First-principles data

r²SCAN+rVV10 predicts that MoS2(0001) [R3m] grown on Ge(111) [Fd-3m] has a work of separation per unit area of 0.462 J m-2, a smallest cross-interface atomic separation of 2.75 Å and an interface dipole potential of 0.218 eV.